{"compound": "(2×1)-reconstructed Si(100) surface with one Si–OH and one Si–H per dimer, all Si–OH on the same side of the row", "system": "surface Si atom (bonded to H and 2 Si, and to O of the adsorbate; 1.4 Å below the adsorbate-free surface's top heavy atom) beside reacted MeSO3H (split into CH4O2S (with no bond to the surface) and O (on Si)), adsorption density 0.85 nm⁻²", "method": "r2SCAN on r2SCAN+rVV10 geometries", "remark": "other products may be lower", "ground-state q_Bader(Si) [e]": 1.54, "Bader charge on core-ionised Si, counting the hole's positive charge [e]": 0.50}
{"compound": "4H-silicon carbide", "system": "N–P defect pair (N_i–P_C), 4H phase, q = 0, C lattice site with 4 C–Si distances of 1.88–1.90 Å", "method": "r2SCAN", "QTAIM charge of a single Si atom 4.0 Å away from the defect centre [e]": 2.77, "2-atom average of the C net atomic charge (Bader) at 4.1 Å from the defect center [e]": -2.75, "QTAIM charge of a single Si atom 4.3 Å away from the defect centre [e]": 2.72, "QTAIM charge of a single Si atom 5.1 Å away from the defect centre [e]": 2.74}
{"compound": "β-silicon nitride", "space_group": "P63/m", "system": "Si-site P (P_Si), charge +1, atom: Si with 4 N at 1.72 to 1.79 Å, 2.9 Å from the defect", "method": "r2SCAN", "Si Bader charge q (ground state) [e]": 3.08, "shift in the QTAIM atomic charge of Si from its value in the defect-free crystal [e]": 0.00}
{"compound": "bare C54-TiSi2(001)", "system": "surface Si atom (bonded to 2 Si and 4 Ti, and to Ru of the adsorbate; 0.1 Å above the adsorbate-free surface's top heavy atom) beside intact adsorbed RuCp2, coverage 0.64 per nm²", "method": "r2SCAN on r2SCAN+rVV10 geometries", "remark": "the thin slab distorts; the surface is metastable, as it has a lower form; partly dissociated, with a bond stretched by over 18%", "ground-state q_Bader(Si) [e]": -0.16, "Bader charge on core-ionised Si, counting the hole's positive charge [e]": -0.86}
{"compound": "bare NiSi(010), in the setting Pnma, whose b is the shortest axis", "system": "Si atom (bonded to 3 H and N, and to 2 Ni of the surface) of intact adsorbed trisilylamine, coverage 0.89 per nm²", "method": "r2SCAN on r2SCAN+rVV10 geometries", "remark": "the thin slab distorts; the surface is metastable, as it has a lower form; partly dissociated, with a bond stretched by over 18%; at best metastable, as a reacted form is lower", "ground-state q_Bader(Si) [e]": 2.26, "Bader charge on core-ionised Si, counting the hole's positive charge [e]": 1.18, "gain in QTAIM electron population of the adsorbate due to the core hole (exaggerates the charge transfer)": 1.04}
{"compound": "uncovered (111) face of CoSi2 with a terminal silicon–cobalt–silicon trilayer", "system": "surface Si atom (bonded to 3 Co and 2 Si, and to N of the adsorbate; 0.1 Å above the adsorbate-free surface's top heavy atom; one of 3 alike) beside intact adsorbed Zr(NMe2)4, adsorption density 0.91 nm⁻²", "method": "r2SCAN on r2SCAN+rVV10 geometries", "ground-state q_Bader(Si) [e]": 0.92, "Bader charge on core-ionised Si, counting the hole's positive charge [e]": 0.07}
{"compound": "Au", "space_group": "Fm-3m", "system": "Si on Au's site at the intrinsic stacking fault on (111)", "method": "r2SCAN (VASP)", "Bader charge of Si at the site nearest the fault plane [e]": 0.6, "minimum Si–Au separation for the site nearest the fault plane [Å]": 2.678, "off-site shift Δr(Si) at the site closest to the fault [Å]": 0.30, "Bader charge of Si far from the fault [e]": 0.6, "minimum Si–Au distance far from the fault plane [Å]": 2.880, "off-center displacement of Si far from the fault [Å]": 0.00}
{"compound": "amorphous SiO2 with a surface OH density of 4.1 nm⁻²", "system": "surface Si atom (bonded to 3 O, and to F of the adsorbate; 1.2 Å below the adsorbate-free surface's top heavy atom; one of 2 alike) beside reacted NF3 (split into FNO (with O from the slab, with no bond to the surface) and 2 × F (on Si)), adsorption density 0.69 nm⁻²", "method": "r2SCAN on r2SCAN+rVV10 geometries", "remark": "one small patch, and a learned potential made the glass; the surface is metastable, as it has a lower form; other products may be lower", "ground-state q_Bader(Si) [e]": 3.25, "Bader charge on core-ionised Si, counting the hole's positive charge [e]": 3.55, "spread of initial-state Si 2p3/2 binding-energy shifts over like sites (maximum minus minimum) [eV]": 0.20}
{"compound": "Ir(111) with a quarter monolayer of O adsorbed at fcc hollows in a (2×2) pattern", "system": "Si atom (bonded to N and 3 C) of intact adsorbed SiMe3(NMe2), adsorption density 0.98 nm⁻²", "method": "r2SCAN on r2SCAN+rVV10 geometries", "remark": "at best metastable, as a reacted form is lower; the hole is probably overscreened in this small cell", "Bader charge on core-ionised Si, counting the hole's positive charge [e]": 2.16, "gain in QTAIM electron population of the adsorbate due to the core hole (exaggerates the charge transfer)": 0.42}
{"compound": "molybdenum", "space_group": "Im-3m", "system": "vacancy-mediated Si diffusion, substitutional on the Mo site, paired with V_Mo", "method": "r2SCAN", "QTAIM charge of Si in the ground-state configuration [e]": -0.55, "Si magnetic moment in the lowest-energy configuration [Bohr magnetons]": 0.0, "relaxation volume in the lowest-energy state [Å3]": -9.2, "minimum Si-Mo distance in the ground state [Å]": 2.70}
{"compound": "hydroxylated monoclinic ZrO2(-111), with 4.5 bridging OH per nm²", "system": "Si atom (bonded to 3 C and Cl) of intact adsorbed SiMe3Cl, coverage 0.75 per nm²", "method": "r2SCAN on r2SCAN+rVV10 geometries", "remark": "at best metastable, as a reacted form is lower", "ground-state q_Bader(Si) [e]": 2.80, "Bader charge on core-ionised Si, counting the hole's positive charge [e]": 1.91, "gain in QTAIM electron population of the adsorbate due to the core hole (exaggerates the charge transfer)": 0.09}
{"compound": "hydroxylated (-111) face of monoclinic-phase HfO2 bearing 2.3 terminal and 2.3 bridging OH groups per square nanometer", "system": "Si atom (bonded to 2 H and 2 N, and to O of the surface) of intact adsorbed SiH2(NHtBu)2, adsorption density 0.76 nm⁻²", "method": "r2SCAN on r2SCAN+rVV10 geometries", "ground-state q_Bader(Si) [e]": 2.90, "Bader charge on core-ionised Si, counting the hole's positive charge [e]": 2.44, "gain in QTAIM electron population of the adsorbate due to the core hole (exaggerates the charge transfer)": 0.31}
{"compound": "bare AlN(10-10)", "system": "Si atom (in F3Si; bonded to 3 F, and to N of the surface) of reacted SiF4 (split into F3Si (on Al and N) and F (on Al)), coverage 1.08 per nm²", "method": "r2SCAN on r2SCAN+rVV10 geometries", "remark": "other products may be lower", "ground-state q_Bader(Si) [e]": 3.20, "Bader charge on core-ionised Si, counting the hole's positive charge [e]": 3.35, "gain in QTAIM electron population of the adsorbate due to the core hole (exaggerates the charge transfer)": 0.45}
{"compound": "amorphous SiO2 film with TiN(001) top and bottom electrodes and 1.7 × 10¹⁴ cm⁻² of extra oxygen", "system": "Si atom (bonded to 4 O at 1.60 to 1.63 Å; 4.6 Å into the amorphous SiO2 from the electrode's outer plane) in a stack", "method": "r2SCAN", "remark": "one small model of the interface", "q_Bader(Si) in the ground state [e]": 3.35, "screening charge (electrons gained) on the core-hole atom in bands within roughly 1 eV of E_F": 0.00}
{"compound": "(2×1)-reconstructed Si0.5Ge0.5(100) with each dimer atom capped by a single H", "system": "surface Si atom (bonded to H, Si and Ge, and to C of the adsorbate; 0.1 Å above the adsorbate-free surface's top heavy atom) beside reacted AlMe3 (split into C2H6Al (on Ge) and CH3 (on Si)), adsorption density 0.82 nm⁻²", "method": "r2SCAN on r2SCAN+rVV10 geometries", "remark": "one random arrangement of the alloy; other products may be lower", "ground-state q_Bader(Si) [e]": 1.33, "Bader charge on core-ionised Si, counting the hole's positive charge [e]": 0.30}
{"compound": "sinoite (disilicon dinitride oxide)", "system": "vacancy–B defect pair (Vac_O–B_Si), charge state -1", "method": "r2SCAN", "remark": "the vacancy's electrons may be shared out unevenly", "QTAIM charge of a single Si atom 4.8 Å away from the defect centre [e]": 3.12}
{"compound": "HfSiO4", "space_group": "I41/amd", "system": "F on O's site next to a vacancy of O, charge +1", "method": "r2SCAN", "QTAIM charge of a single Si atom 0.9 Å away from the defect centre [e]": 1.84, "QTAIM charge of a single O atom 2.1 Å away from the defect centre [e]": -1.50, "QTAIM charge of a single O atom 2.2 Å away from the defect centre [e]": -1.48, "QTAIM charge of a single O atom 2.7 Å away from the defect centre [e]": -1.49, "QTAIM charge of a single O atom 2.8 Å away from the defect centre [e]": -1.48, "QTAIM charge of a single O atom 2.9 Å away from the defect centre [e]": -1.49}
{"compound": "(2×2)-O_hcp/Ru(0001) at θ_O = 0.25", "system": "Si atom (in H4NSi3; bonded to H and N, and to O and 2 Ru of the surface; one of 2 alike) of reacted trisilylamine (split into H4NSi3 (on O and Ru) and 5 × H (on Ru)), adsorption density 0.99 nm⁻²", "method": "r2SCAN on r2SCAN+rVV10 geometries", "remark": "other products may be lower", "ground-state q_Bader(Si) [e]": 2.29, "Bader charge on core-ionised Si, counting the hole's positive charge [e]": 1.58, "gain in QTAIM electron population of the adsorbate due to the core hole (exaggerates the charge transfer)": 1.37}
{"compound": "zinc-blende GaAs", "space_group": "F-43m", "system": "N on As's site next to Si on Ga's site, charge -1, atom: Si with 1 N at 1.72 Å, 1 Ga at 2.48 Å and 2 As at 2.57 Å, part of the defect", "method": "r2SCAN", "Si Bader charge q (ground state) [e]": 1.27}
{"compound": "Si on W's site in amorphous W36Si14N50", "system": "mean over sites", "method": "r2SCAN", "remark": "a learned potential made the glass", "net Bader charge of Si [e]": 2.00, "V_Bader(Si) [Å3]": 8.1, "μ(Si) [Bohr magnetons]": 0.0, "nearest-neighbor distance of Si [Å]": 1.76}
{"compound": "titanium nitride", "space_group": "Fm-3m", "system": "Si substituting for Ti at the unstable stacking fault for 1/2[1-10] slip on (110)", "method": "r2SCAN", "Bader charge of Si at the site nearest the fault plane [e]": 3.08, "shortest interatomic distance from Si at the site adjacent to the fault plane (closest site) [Å]": 1.78, "Bader charge of Si far from the fault [e]": 3.06, "nearest-neighbor distance of Si far from the fault [Å]": 1.945, "V_rel (far from the fault) [Å3]": -2.9}